First-principles data

Within r2SCAN meta-GGA, CrFeRh6 intermetallic in P4/mmm is found to have a states at the Fermi level per eV per atom of its element (Cr 3d) of 0.88, a states at the Fermi level per eV per atom of its element (Fe 3d) of 0.54 and a states at the Fermi level per eV per atom of its element (Rh 4d) of 0.74. Within r2SCAN+U, the magnesium zinc nickel oxide Mg14ZnNiO16 in P4/mmm is found to have a nearest neighbours (Mg–O) of 2.08 Å, a nearest neighbours (Ni–O) of 2.10 Å and a nearest neighbours (Zn–O) of 2.10 Å. Within r2SCAN shifted to the HSE06 gap, the calcium silver gallium fluoride Ca2AgGaF8 in Cmmm is found to have a refractive index at 589 nm (along a) of 1.47, a refractive index at 589 nm (along b) of 1.48 and a refractive index at 589 nm (along c) of 1.49. the copper gold tin telluride CuAu2SnTe4 in I-42m was studied in r2SCAN+rVV10, where its shear modulus equals 14.7 GPa, its Young's modulus equals 40.8 GPa, its Poisson ratio equals 0.38, its density equals 7.58 g/cm³, its hydrostatic bulk modulus equals 58.5 GPa and its universal anisotropy index equals 1.1. ZrMn2 in R-3m was studied in r2SCAN meta-GGA, where its permittivity at 633 nm (ε1) equals 0.82 and its permittivity at 633 nm (ε2) equals 24. the europium americium molybdenum oxide Eu2AmMoO6 in P-1 was studied in r2SCAN+U, where its calculated band gap equals 0.00 eV. Within r2SCAN meta-GGA, Zr3Fe7Co2 in R-3m is found to have a formation energy of -0.15 eV per atom. Y2ZrS5 in Pnma was studied in r2SCAN meta-GGA, where its mean Bader basin volume (Y) equals 14.3 Å³, its mean Bader basin volume (Zr) equals 12.3 Å³ and its mean Bader basin volume (S) equals 24.5 Å³.